First-principles data

half-Heusler SnCoTa, As dopant on a Sn site by r2SCAN with HSE06 band edges (remark: further charges may be stable) => (0/+1) donor level above the valence band 1.51 eV, donor ionization energy (0/+1) 0.02 eV
Sr2CaMoO6 (space group P21/c), (001) surface, ending in O over 2 Sr, from the bulk band edges by DFT-r2SCAN => valence band maximum below the vacuum level 4.81 eV
polar orthorhombic HfO2 (space group No. 29), La dopant on a Hf site neighboring a Sc dopant on a Hf site by PBE0 (remark: the host may rearrange around La_Hf–Sc_Hf(+2); the host may rearrange around La_Hf(+1); the host may rearrange around Sc_Hf(+1)) => pairing energy for La(Hf)[+1] + Sc(Hf)[+1] -> (La(Hf)-Sc(Hf))[+2] (> 0 is attractive) 0.91 eV
Cu2AgPS4 (space group No. 31), F dopant on a S site, Wyckoff site 4b, x = 0.22, y = 0.66, z = 0.63, growth conditions minimizing the defect formation energy by r2SCAN with HSE06 band edges => formation energy at the VBM for charge state +1 0.29 eV, formation energy at the VBM for charge state -1 2.80 eV
Cd3Ag2P10 (space group No. 160), S dopant on a P site, 9b position, fractional coordinates 0.18, 0.82, 0.24 by DFT-HSE06 (remark: further charges may be stable) => (-1/+1) transition level above the valence band 1.30 eV, (-1/+1) transition level below the conduction band 0.22 eV
δ-Al3Pd2(10-10) surface, top layer PdAl, then PdAl by DFT-r2SCAN => work function φ 4.36 eV
TiV2S6 (space group C2/m) by r2SCAN+rVV10 => exfoliation energy normalised by in-plane area 20.4 meV/Å^2, exfoliation energy 64 meV per atom, E_exf (lower-energy stacking) 22.7 meV/Å^2, single-layer electronic density of states at the Fermi energy 0.21 per eV per atom, VB–CB overlap (monolayer) 0.26 eV
orthorhombic MnFeP (space group Pnma), (001) surface, ending in Mn over P by DFT-r2SCAN => outward relaxation of surface Mn atoms relative to the slab center -0.09 Å
Zr5C3As2 (space group R-3m), (01-12) surface, ending in As over Zr, Zr, C and ZrC by DFT-r2SCAN => tensile surface stress τ averaged over in-plane directions 1.1 N/m
Bi2Se2S (space group No. 166) by r2SCAN+rVV10 => exfoliation energy normalised by in-plane area 18.0 meV/Å^2, exfoliation energy 52 meV per atom, ionisation energy of the monolayer 6.23 eV
K2H7P3O9 (space group P-1), (101) surface, ending in HO (out of HO3) over half a plane of H, PO, H, 2 O, half a plane of H, 2 O (out of HO3) and K by DFT-r2SCAN => outward relaxation of surface H atoms relative to the slab center -1.77 Å, outward relaxation of surface O atoms relative to the slab center -1.66 Å
MgAl2O4 (space group Cmcm), Cr on Mg's site by r2SCAN with HSE06 band edges => photoluminescence linewidth at room temperature for recombination of a valence-band hole with the defect in charge state 0 0.80 eV